Computed values

Mg3Y2Cu [R-3m], neutral Mg on the Cu site (Mg(Cu)), 24-atom cell
functional: LDA
DOS within ~0.4 eV of EF: 0.970 states/eV per atom

HfTa2Nb3N6 [P-6m2], neutral Hf on the Ta site (Hf(Ta)), 48-atom cell
functional: r2SCAN
DOS within ~0.4 eV of EF: 0.220 states/eV per atom

Mo2Re2S7Se [Pm], neutral Mo vacancy (V(Mo)) (next to 5 S and 1 Se), 24-atom cell
functional: rev-vdW-DF2
DOS within ~0.4 eV of EF: 0.490 states/eV per atom

TiIr2Cu [P4/mmm]
functional: r2SCAN+SOC
DOS within ~0.4 eV of EF: 0.694 states/eV per atom

CaSc2In9 [P4/mmm], neutral Ca-on-Sc antisite, 24-atom cell
functional: HSE06
DOS within ~0.4 eV of EF: 0.397 states/eV per atom

Fe2CoSn [F-43m], In incorporated on the Sn sublattice (In(Sn)), 1 in 8
functional: BEEF-vdW
DOS within ~0.4 eV of EF: 0.776 states/eV per atom
spin polarisation of the electronic states near the Fermi level: -36.46 %
net μ_spin per cell: 44.68 Bohr magnetons
largest on-site spin moment: 2.723 Bohr magnetons

Ti4ZnAl11 [P4mm], Ga substituting for Al (site 6 of 7), 4.55% Ga
functional: HSE06
DOS within ~0.4 eV of EF: 0.277 states/eV per atom

Ta2MnCo [P4/mmm], neutral Mn vacancy, 32-atom cell
functional: r2SCAN
DOS within ~0.4 eV of EF: 0.452 states/eV per atom
spin polarisation of the electronic states near the Fermi level: 40.39 %
net μ_spin per cell: 13.37 Bohr magnetons
largest on-site spin moment: 1.618 Bohr magnetons

Ba5In2Sn [Fmmm]
functional: r2SCAN
DOS within ~0.4 eV of EF: 0.954 states/eV per atom

TiNbCo4Al2 [P-4m2], Zr incorporated on the Ti sublattice (Zr(Ti)), 1 in 4
functional: OFR2
DOS within ~0.4 eV of EF: 0.821 states/eV per atom

V3Mo [Fm-3m], Ti incorporated on the Mo sublattice (Ti(Mo)), 1 in 8
functional: r2SCAN+D3(BJ)
DOS within ~0.4 eV of EF: 1.351 states/eV per atom

In3Ga2PSb4 [Imm2], As incorporated on the Sb sublattice (As(Sb)) (site 1 of 4), 1 in 12
functional: WC
DOS within ~0.4 eV of EF: 0.062 states/eV per atom

Ta5W3 [P4/mmm], Pb substituting for Ta (site 3 of 3), 1 in 20
functional: PBEsol
DOS within ~0.4 eV of EF: 0.841 states/eV per atom

Mg6SiGe3 [Amm2]
functional: r2SCAN
DOS within ~0.4 eV of EF: 0.268 states/eV per atom
energy relative to the composition-weighted average of Mg3Si2 and Mg3Ge2 in their P4/mbm forms: 1.633 meV per atom

TaZn7 [Fm-3m], In incorporated on the Zn sublattice (In(Zn)) (next to 12 Zn), 1 in 28
functional: r2SCAN+SOC
DOS within ~0.4 eV of EF: 0.292 states/eV per atom

Ti3In [Pm-3n], neutral Ti vacancy (V(Ti)), 32-atom cell
functional: r2SCAN
DOS within ~0.4 eV of EF: 1.293 states/eV per atom

PtAuAgZn [P4mm]
functional: r2SCAN+rVV10
DOS within ~0.4 eV of EF: 0.267 states/eV per atom

Ag4Cu3 [R-3m], neutral Ag vacancy (V(Ag)) (next to 12 Ag), 28-atom cell
functional: r2SCAN+SOC
DOS within ~0.4 eV of EF: 0.267 states/eV per atom

CaCo6Sb4 [P-6m2], neutral Co vacancy (V(Co)) (11-fold site), 33-atom cell
functional: r2SCAN+rVV10
DOS within ~0.4 eV of EF: 0.570 states/eV per atom
spin polarisation of the electronic states near the Fermi level: -23.15 %
net μ_spin per cell: 16.82 Bohr magnetons
largest on-site spin moment: 1.427 Bohr magnetons

InAl5 [P4/mmm], Si substituting for Al (site 1 of 3), 1 in 20
functional: PBEsol
DOS within ~0.4 eV of EF: 0.406 states/eV per atom

In4Se3S2 [C2/m], Sb incorporated on the Se sublattice (Sb(Se)) (5-fold site), 11.1% Sb
functional: LDA
DOS within ~0.4 eV of EF: 0.238 states/eV per atom

LaYPd5Ga2 [P4/mmm], neutral Pd interstitial, 36-atom cell
functional: r2SCAN
DOS within ~0.4 eV of EF: 0.442 states/eV per atom

WAu [Pm-3m]
functional: WC
DOS within ~0.4 eV of EF: 1.200 states/eV per atom

MnB2 [P6/mmm], Si incorporated on the Mn sublattice (Si(Mn)), 1 in 8
functional: r2SCAN
remark: not the ground state
DOS within ~0.4 eV of EF: 0.351 states/eV per atom
spin polarisation of the electronic states near the Fermi level: 51.58 %
net μ_spin per cell: 21.73 Bohr magnetons
largest on-site spin moment: 3.165 Bohr magnetons

NbAl5 [C2/c]
functional: r2SCAN
remark: doubtful: the average over energy may be far from the value at the Fermi level itself, and can even change the other way
DOS within ~0.4 eV of EF: 0.288 states/eV per atom

CdSn4Te5 [I4/m]
functional: LDA
remark: doubtful
DOS within ~0.4 eV of EF: 0.183 states/eV per atom

SrPt4B [P6/mmm], neutral Pt vacancy (V(Pt)) (13-fold site), 36-atom cell
functional: BLYP
DOS within ~0.4 eV of EF: 0.459 states/eV per atom

NbW2Mo5 [I4/mmm], neutral Nb vacancy (V(Nb)), 32-atom cell
functional: r2SCAN
DOS within ~0.4 eV of EF: 0.573 states/eV per atom

A15-type V3Ge, Pb incorporated on the vanadium sublattice (Pb(V)), 1 in 24
functional: PBEsol
DOS within ~0.4 eV of EF: 0.955 states/eV per atom

Ti2MnFePt2Ga2 [P-4m2], Ir incorporated on the Pt sublattice (Ir(Pt)) (site 2 of 2), 1 in 8
functional: PBEsol
DOS within ~0.4 eV of EF: 0.397 states/eV per atom
spin polarisation of the electronic states near the Fermi level: 27.10 %
net μ_spin per cell: 3.079 Bohr magnetons
largest on-site spin moment: 1.151 Bohr magnetons

Ta5B2P [Fmmm], neutral Ta vacancy (4-fold site), 32-atom cell
functional: r2SCAN
DOS within ~0.4 eV of EF: 0.299 states/eV per atom

YCuSi [P63/mmc], La substituting for Y, 1 in 8
functional: r2SCAN
DOS within ~0.4 eV of EF: 0.428 states/eV per atom